DFT results

Crystal	Case	Method	net spin within the atom's Voronoi cell [electrons]
rutile (TiO2)	rhodium-on-titanium substitution, charge +1, spin 1, about Cs symmetry, nucleus: Rh with 6 O at 1.82 to 1.99 Å, part of the defect and with the most spin	DD-PBE0 on HSE06 geometries	1.035